First-principles data

| compound | symmetry | theory | average distance from the S site to the atoms in its nearest-neighbour shell [angstrom] |
|---|---|---|---|
| HfZr3S8 | C2/c | DFT (PBEsol) | 2.832 |
| BiSbS3 | C2/m, monoclinic | PBE+D3(BJ) | 2.777 |
| ordered Sn0.5Si0.5S2 | C2, monoclinic | DFT (PBEsol) | 2.190 |
| GaAlS3 | C2/m, monoclinic | DFT (PBE) | 2.395 |